First-principles data

DFT-PBEsol run on AuAlSiO₄ (I4̄) finished: calculated smallest direct gap = 1.149 eV